First-principles data

At the one-shot HSE06 on r²SCAN+rVV10 orbitals and geometries level, a free-standing (001) film of 6 cation layers cut from tetragonal (P42/nmc) ZrO2 (indexed on a 3.6 × 3.6 × 5.2 Å cell, 2×1 cell, bare) (remark: not checked against measurements; the k-mesh can miss a band edge) shows an ionisation energy (mean of both faces) of 8.37 eV, an electron affinity (mean of both faces) of 3.24 eV and a theoretical band gap (counting any surface states) of 5.1 eV. At the HSE06 on r²SCAN+rVV10 geometries level, a free-standing (001) film of 6 cation layers cut from tetragonal (P42/nmc) HfO2 (indexed on a 3.6 × 3.6 × 5.2 Å cell, with 1 H2O taken up on each face per 25 Å² cell) (remark: not checked against measurements; the film left that phase as it relaxed, and what it became depends on the search; sensitive to the arrangement of H; the k-mesh can miss a band edge) shows an ionisation energy (mean of both faces) of 7.83 eV, an electron affinity (mean of both faces) of 1.80 eV and a theoretical band gap (counting any surface states) of 6.0 eV. According to r²SCAN+rVV10, a free-standing (011) film of 8 cation layers cut from monoclinic (P21/c) Hf0.5Zr0.5O2 (Hf and Zr in alternate planes, with 1 H2O taken up on each face per 38 Å² cell) (remark: the same calculation in HSE06 missed its lab check; sensitive to the arrangement of H; the k-mesh can miss a band edge) has an ionisation energy (from the bulk band edge, mean of both faces) of 6.17 eV. At the one-shot HSE06 on r²SCAN+rVV10 orbitals and geometries level, the 6-cation-layer free-standing (0001) slab of hexagonal wurtzite GaN (P63mc) (2×2 cell, with 3 × (NH2⁻ added on the positive face and H⁺ added on the negative face) per 35 Å² cell) (remark: not checked against measurements; sensitive to the arrangement of H; the k-mesh can miss a band edge) shows an ionisation energy (polarization's positive face) of 6.22 eV, an ionisation energy (polarization's negative face) of 4.79 eV, an electron affinity (polarization's positive face) of 3.04 eV, an electron affinity (polarization's negative face) of 1.62 eV and a theoretical band gap (counting any surface states) of 3.2 eV. According to r²SCAN+rVV10, a freestanding anatase-phase (I41/amd) TiO2 nanosheet with (112) faces and 3 cation layers (bare) (remark: not checked against measurements; the k-mesh can miss a band edge) has an ionisation energy (mean of both faces) of 8.27 eV, an electron affinity (mean of both faces) of 5.17 eV and a theoretical band gap (counting any surface states) of 3.1 eV. At the HSE06 on r²SCAN+rVV10 geometries level, an unsupported 6-cation-layer slab model of the (100) surface of cubic fluorite CeO2 (Fm-3m) (bare) (remark: this method missed its lab check; the k-mesh can miss a band edge) shows an ionisation energy (from the bulk band edge, mean of both faces) of 8.30 eV. At the HSE06 on r²SCAN+rVV10 geometries level, the 6-cation-layer free-standing (0001) slab of hexagonal wurtzite AlN (P63mc) (2×2 cell, with 3 × (Cl⁻ added on the positive face and H⁺ added on the negative face) per 33 Å² cell) (remark: this method missed its lab check; sensitive to the arrangement of H; the k-mesh can miss a band edge) shows an ionisation energy (from the bulk band edge, polarization's positive face) of 9.29 eV and an ionisation energy (from the bulk band edge, polarization's negative face) of 4.74 eV.